First-principles data

| formula | space group | system | theory | remark | result |
|---|---|---|---|---|---|
| Nb2Ta4Mo3 intermetallic | P-3m1, No. 164 | same cell size and shape as Nb2W4Mo3 | r²SCAN | - | phonon-limited resistivity at 300 K 10.2 μΩ cm |
| Ga4InPAs4 | R3m, No. 160 | - | optB88-vdW | doubtful: it includes the strain energy of another functional's geometry | energy of formation -0.29 eV/atom |
| yttrium scandium indium nitride (YSc2InN4) | Pmm2, No. 25 | - | PBEsol | - | volume 12.3 Å³/atom |
| beryllium zinc selenide (BeZn2Se3) | P3m1, No. 156 | P = 1 GPa | HSE06 | - | lowest optical phonon at the zone centre (negative if imaginary) 51.65 cm⁻¹ |
| Na2InAlS4 | I-4 | - | LDA | - | hole mass (harmonic mean over directions) 0.682 m_e |
| TiTaPdAl3 | Amm2 | - | MACE-MPA-0 (machine-learned potential) | - | lowest optical phonon at the zone centre (negative if imaginary) 85.28 cm⁻¹ |
| tetragonal PtS | - | +1.5% shear, axes [110] and [001] | PBEsol | - | energy relative to the unstrained cell 0.366 meV/atom; shear stress 0.427 GPa |
| NiCu intermetallic | Pm-3m, No. 221 | - | r²SCAN | - | density 9.298 g/cm³; mean distance to the nearest neighbour 2.420 Å; lattice constant a 2.795 Å; mean distance from the Ni site to its 8 nearest neighbours 2.420 Å |
| V5Zn intermetallic | Cmmm, No. 65 | - | LDA | - | density of states within about 0.2 eV of the Fermi level 1.126 states/eV per atom |
| BaSrLa4Cd2O10 | I422 | - | r²SCAN | - | lowest optical phonon at the zone centre (negative if imaginary) -46.47 cm⁻¹; mean electronic relative permittivity 4.464; long-wavelength refractive index (mean over directions) 2.113; birefringence (extraordinary less ordinary index) 0.015 |
| chromium tantalum fluoride (CrTaF6) | Fm-3m, No. 225 | - | HSE06 | - | net moment 0.62 μB/atom |
| lithium rhodium sulfide (LiRhS2) | P-3m1, No. 164 | - | r²SCAN+D3(BJ)-ATM | - | energy of formation -1.05 eV/atom |